Simulation summary

| formula | space group | system | method | remark | result |
|---|---|---|---|---|---|
| carbon | Fd-3m | O-vacancy complex (VC–OC), ground-state configuration in each charge state | r2SCAN | the spin is unsure | (0/−) acceptor level above the valence band 2.33 eV; pressure coefficient of the (0/-1) charge transition level with respect to the valence band edge 10 meV/GPa; pressure coefficient of the energy separation from the (0/-1) level up to the CBM -5 meV/GPa |
| aqueous oxidation of the Si-B bond of SiH2(OH)-BH3⁻ (a cluster model of boron-doped silicon) by H2O2 with HF | - | 3 extra waters included explicitly, relative to the preassociated etchant at 1 M, single-step oxidation path | r²SCAN-D4/SMD//B3LYP-D4 | this method missed its lab check; another of the molecules may react from a side branch more easily; B3LYP-D4 and ωB97M-V disagree, so the saddle may be misplaced | Gibbs free energy barrier at 25 °C (largest rise from the reactants or any preceding minimum) 67.1 kJ/mol; log10 k (Eyring, per bond, k in s⁻¹, 25 °C, 1 M preassociated etchant) 1.0 |
| monoclinic hafnium oxide | P21/c | oxygen divacancy (VO–VO), first O site 4-coordinate by Hf, mean 2.20 Å, second O site 4-coordinate by Hf, mean 2.20 Å, spin-only moments 0 μB (charge 0) and 1 μB (charge -1), charge 0 in a higher-lying local minimum | r2SCAN | - | ΔQ (0/-1) 2.34 amu^½ Å; ΔR_max between charge states 0 and -1 0.10 angstrom |
| silicon | - | substitutional Te adjacent to substitutional Al (TeSi–AlSi), charge 0, spin 1/2, about C3v symmetry, nucleus: Si with 4 Si at 2.35 to 2.36 Å, 5.77 Å from the atom with the most spin, mean of 3 alike | r²SCAN on HSE06 geometries | the cell is far too small for this state; the isotropic part lacks core polarization | ²⁹Si a_iso -21.2 MHz; axial spin-dipolar term b of the ²⁹Si A-tensor (A∥ = a_iso + 2b) -0.22 MHz |
| iridium | Fm-3m | random substitution of iridium by germanium, concentration of 2.9 per 100 host sites, no thermal vibrations, isotropic average | r²SCAN + Kubo-Greenwood on PBEsol geometries | - | residual electrical resistivity 12.1 uOhm cm; ρ_res/c (c = defect concentration) 4.2 μΩ cm per % of sites |
| CH2* → CH* + H* on Al/Ir-terminated IrAl(110) with 5.9 preadsorbed Al(CH3) per nm² | - | simulation cell of 1.02 nm² in the surface plane | harmonic transition-state theory on r²SCAN+rVV10//rev-vdW-DF2 | the same calculation in rev-vdW-DF2 missed its lab check on clean surfaces' barriers; the layer rearranges into a higher form than its reference, and a lower one may exist; may be too fast, as any rise to the separated fragments isn't counted | log10(k1/s⁻¹), forward step, T = 200 °C 6.9; log10(k1/s⁻¹), forward step, T = 300 °C 8.0; log10(k1/s⁻¹), forward step, T = 400 °C 8.8 |
| baddeleyite (zirconia) | - | O vacancy adjacent to Sr substituting for Zr (VO–SrZr), charge +1, spin 1/2, on the O site with 3 Zr at a mean 2.09 Å, about C1 symmetry, nucleus: O with 3 Zr at 2.10 to 2.19 Å, 1 O at 2.24 Å and 1 Sr at 2.40 Å, 2.24 Å from the atom with the most spin | r²SCAN on HSE06 geometries | this charge is never the stable one | nuclear quadrupole coupling constant of ¹⁷O -2.76 MHz; spin-up minus spin-down electron count in the atom's Voronoi cell 0.214 electrons |
| free-standing Hf0.5Zr0.5O2 slab (parent phase: polar orthorhombic Pca21, orientation: (111), cation layers: 6) | - | polar axis c, Hf and Zr in alternating planes, 1×2 cell, with 2 OH⁻ on the positive face and 2 H⁺ on the negative face, doped with 2 La for Hf and 1 O vacancy per 91 Å² cell, dopants in the middle layers | PBEsol on r²SCAN+rVV10 geometries | not checked against measurements; sensitive to the arrangement of H; its sign can depend on which middle layer the dopants took | dopant-induced shift in the vacuum-level step ΔE_vac (P+ surface minus P− surface) 0.01 eV |
| trimolybdenum silicide | Pm-3n | W substituting for Si (WSi), rich limits from the elemental reference phases or the onset of spontaneous vacancy formation, neglecting secondary compound phases | optB86b-vdW on r²SCAN geometries | not checked against measurements | solution energy of W under Mo-rich conditions, relative to bulk W 0.97 eV; solution energy of W under Si-rich conditions, relative to bulk W 2.19 eV |
| (1-102)-oriented α-Al2O3 with a hydroxylated surface (4.1 terminal and 4.1 bridging OH sites/nm²) | - | band of the O-H stretch of OH bonded to Al (4 modes per cell) at the reacting site before the step O-H* + HfCl4 → O-HfCl3* + HCl, lateral cell size 1.2 nm² | rev-vdW-DF2 | not checked against measurements | IR intensity per cell with the field normal to the surface 61 km/mol |
| low-cristobalite SiO2(101) (single-silanol coverage: 4.9 nm⁻²) | - | band of the torsion of OH bonded to Hf (one mode per cell) at the reacting site after the step O-HfCl(OH)2* + H2O → O-Hf(OH)3* + HCl (earlier: HfCl4 binds at O-H and loses Cl as HCl, then H2O replaces the grafted group's Cl with OH, releasing HCl (twice)), lateral cell size 1.6 nm² | PBEsol | not checked against measurements; the product may have lower forms; less sure, as it couples to atoms that were held; rough, from few k-points | in-plane IR intensity per cell (x + y) 30 km/mol |
| amorphous In-Ga-Zn oxide (In:Ga:Zn = 5:1:3) | - | Zn atom (bonded to 5 O; 2.53 Å from the defect) at interstitial H (charge -1; as H on metal; nearest metals In at 1.8 Å, In at 2.0 Å, Zn at 2.5 Å, Zn at 2.7 Å and In at 2.9 Å) | r2SCAN | such values missed their lab check; a learned potential made the glass; usually not the lowest form at this charge | nuclear quadrupole coupling constant C_Q of ⁶⁷Zn -12.9 MHz; EFG asymmetry parameter η 0.53 |